First-principles data

* NiRe2O8 in P-3m1, +1% biaxial strain in the (0001) plane: evGW@r2SCAN calculated band gap 6.11 eV